hydroxylated cubic bixbyite In2O3(111) (initial bridging OH density 3.4 nm⁻²) at an adsorbed HF coverage of 0.6 nm⁻², surface area of 1.78 nm² per cell by RPBE//r²SCAN+rVV10 → shift of the vacuum level from the unmodified surface (against the potential deep in the slab) 0.37 eV
clean (101) facet of anatase-phase TiO2, ordered monolayer of the phosphonic acid C11H25O3P (R-PO(OH)2 → RPO3H* + H*, R = undecyl, H* on a surface anion) by BEEF-vdW on rev-vdW-DF2 geometries (remark: not checked against measurements; a small difference, which magnifies errors) → reaction energy per added molecule (on going from 2.58 to 3.45 per nm², negative if favourable) -2.2 eV
amorphous SiO2 surface model with OH at 4.1 nm⁻² and a bound Mo(CO)5 species produced from Mo(CO)6 with loss of CO, H2 adsorbed, A = 1.45 nm² per cell by r²SCAN+rVV10 (remark: one patch of a glass that a learned potential made; the slab has a lower form) → change in the cell's dipole moment on adsorption (positive if its positive end points outward) -0.13 e Å, zero-point correction to the adsorption energy 0.03 eV, harmonic entropy of adsorption (250 °C, 1 bar) -44 J/(mol K)
non-crystalline InGaZnO4 bearing 6.9 surface OH groups per nm², reaction O-H* + BCl3 → O-BCl2* + HCl (first ligand exchange), in-plane supercell area of 1.16 nm² by RPBE//r²SCAN+rVV10 (remark: not checked against measurements; includes a rearrangement of the surface; one patch of a glass that a learned potential made; other bonds change too) → adsorption energy before reaction (negative if bound) -0.56 eV
HfZrO4 [Pc], Al on Hf's site next to C on O's site, polar orthorhombic phase, Hf and Zr in alternate (001) planes, charge +3, on the O site with 2 Hf at 2.04 to 2.13 Å and 1 Zr at 2.17 Å, atom: C with 2 O at 1.29 to 1.31 Å and 1 Al at 1.96 Å, part of the defect by HSE06 ΔSCF on r²SCAN geometries (remark: such values missed their lab check) → core-level C 1s binding-energy shift (relative to C on O's site at charge -2) 8.98 eV
polar orthorhombic (Pca21) HfO2 with Gd on 6.25% of the cation sites and Nb on 6.25% of the cation sites, stress-free, one quasi-random Hf28Gd2Nb2O64 cell, lowest unconstrained path found for polarization reversal in 32 formula units by r²SCAN+rVV10 (remark: 4f levels left out) → volume per cation site (at the transition state) 33.54 Å³, theoretical band gap (at the transition state) 3.73 eV
isolated Al⁰–Sn⁰ atom pair, lowest electronic state found, unrestricted calculation by scalar-relativistic r²SCAN → expectation value of S² (2 Å apart) 0.78, expectation value of S² (2.2 Å apart) 3.75, expectation value of S² (2.4 Å apart) 3.75
amorphous In-Ga-Zn oxide (In:Ga:Zn = 1:3:2), Zn atom (bonded to 4 O; 3.60 Å from the defect) (the higher in coupling of 2 such) at an O vacancy (charge +2; the missing O was bonded to 2 In and 1 Zn; nearest metals In at 2.2 Å, In at 2.5 Å, Zn at 2.7 Å, Ga at 3.4 Å and Ga at 3.5 Å) by r²SCAN (remark: such values missed their lab check; a learned potential made the glass; includes a lasting rearrangement of the glass) → quadrupole coupling C_Q of ⁶⁷Zn 28.2 MHz, field-gradient asymmetry η 0.84
zinc blende Si0.5Ge0.5, P incorporated on the Si sublattice, ordered alloy, lowest-energy configuration for each charge state by DD-r²SCAN (remark: the same atoms are lower as another defect; not checked against measurements) → isotropic principal value of the elastic dipole (positive if it expands the crystal) (charge +1, Fermi level at the valence band top) -0.4 eV
amorphous 4:2:3 indium-gallium-zinc oxide, Ga atom (neighbours O at 1.84, 1.86 and 1.89 Å; H at 1.52 Å; nearest metal In at 3.05 Å; 1.52 Å from the defect) at an O vacancy holding one H (charge -1; as H on metal; the missing O was bonded to 2 In and 2 Ga; nearest metals In at 1.5 Å, Zn at 1.7 Å, In at 2.3 Å, Ga at 2.8 Å and Ga at 3.7 Å) by HSE06 on r²SCAN geometries (remark: such values missed their lab check; a learned potential made the glass; metals trap two of the electrons, and in HSE06 such forms are almost never as stable as charge +1) → quadrupole coupling C_Q of ⁷¹Ga -26.3 MHz, field-gradient asymmetry η 0.38
gaseous PdCp(allyl), name: (allyl)(cyclopentadienyl)palladium by ωB97M-V//ωB97X-D3(BJ) → C 2p share of the orbital emptied by vertical ionization 74 %, Pd 4d share of the orbital emptied by vertical ionization 23 %, root-mean-square radius of the orbital emptied by vertical ionization 2.0 Å
Zr-doped Σ7 (21-30)[0001] symmetric tilt grain boundary of hcp Ru, area per solute atom of 0.61 nm² by RPBE (remark: the same calculation in r2SCAN missed its lab check) → segregation energy from a substitutional site in bulk Ru (negative if bound) (most stable site) -2.02 eV
Nb in place of Ti at the 180° domain wall on (100) in tetragonal PbTiO3, with a and b clamped to SrTiO3, charge +1, defect at (0.5, 0.5, 0.5) of the non-polar parent's cell, one defect per 145 Å² of wall by HSE06 on r²SCAN+rVV10 geometries (remark: not checked against measurements; uncorrected for its images' field, which can attract the wall) → binding energy to the wall (positive if they attract) 0.037 eV, size of its energy difference between the two domains 0.000 eV
O-deficient site (V_O) with added S close to the a-Al2O3/a-InGaZnO4 interface, 6.4 Å from interface 1 on the amorphous InGaZnO4 side by HISS (remark: one site in one model; its depth differs with its charge; the same calculation in HSE06 missed its lab check) → transition level above valence band of amorphous InGaZnO4 (+3/+2) 1.04 eV
amorphous ternary oxide containing indium and gallium in a mole ratio of 1 to 1, O atom (bonded to 3 In and 1 Ga; 3.28 Å from the defect) at an O vacancy holding two H (charge +2; as one H on metal and a hydroxyl; the missing O was bonded to 1 In and 2 Ga; nearest metals Ga at 1.8 Å, Ga at 1.9 Å, In at 2.4 Å, Ga at 3.4 Å and In at 3.8 Å) by r²SCAN (remark: not checked against measurements; a learned potential made the glass; without the cell's charged background, about 0.2 eV higher per unit of positive charge; with the core hole its sign may differ) → initial-state O 1s binding-energy shift (relative to its element's mean in the defect-free film) 0.99 eV, initial-state O 1s binding-energy shift (relative to the same atom without the defect) 0.19 eV
m-HfO2 (space group P21/c) with substitutional Al at 12.5% and Ge at 6.25% of cation sites plus charge-compensating vacancies at 3.12% of O sites, fully relaxed, single Hf26Al4Ge2O62 SQS by HSE → mean static permittivity (at fixed strain) 17.8, lowest principal static permittivity (at fixed strain) 15.7, middle principal static permittivity (at fixed strain) 18.1, highest principal static permittivity (at fixed strain) 19.6